zinc-blende Si$_{0.5}$Ge$_{0.5}$, (001) in-plane biaxial strain of -0.75% by DFT-HSE06 → calculated band-gap energy 1.06 eV; vs measured: Si0.5Ge0.5 (alloy, amorphous): optical gap 1.45 eV (film, hydrogenated a-Si,Ge:H, about 50 at.% Ge, glow discharge, Tauc plot)
AlB2N3 (space group C2/m) by DFT (LDA) → calculated band-gap energy 2.55 eV
ordered In$_{0.5}$Al$_{0.5}$As$_{0.5}$Sb$_{0.5}$ (space group Pmm2) by GW (G₀W₀@PBE) → calculated band-gap energy 0.62 eV
Li$_6$SbBi (space group R$\bar{3}$m), (0001) in-plane biaxial strain of +1% by DFT-PBE → calculated band-gap energy 0.49 eV
LaY3O6 (space group R3), +1.2% biaxial strain in the (0001) plane by HSE06@PBE → calculated band-gap energy 5.79 eV
MoFeSn (space group P6$_3$/mmc) by WC → calculated band-gap energy 0.00 eV
ordered HgS$_{0.5}$Se$_{0.5}$ (space group P3m1), (0001) in-plane biaxial strain of +1.2% by DFT-HSE06 → calculated band-gap energy 0.00 eV
Sn$_2$CdO$_3$ (space group Cmm2), fixed Sn$_2$CuO$_3$ cell by PBE+D3(BJ) → calculated band-gap energy 0.00 eV
MgAl$_3$ (space group Cmmm), (001) in-plane biaxial strain of +3% by DFT-PBE → calculated band-gap energy 0.00 eV
NbSn$_2$S$_3$Se$_3$ (space group P3m1), (0001) in-plane biaxial strain of -4.5% by r²SCAN+rVV10 → calculated band-gap energy 0.00 eV
NaSr$_2$LaTi$_4$O$_{12}$ (space group P$\bar{4}$2m), (001) in-plane biaxial strain of +0.8% by revPBE+U → calculated band-gap energy 2.26 eV
4H-SiC by HSE06@PBE → calculated band-gap energy 3.18 eV; vs measured: band gap 3.2 eV (4H, 300 K)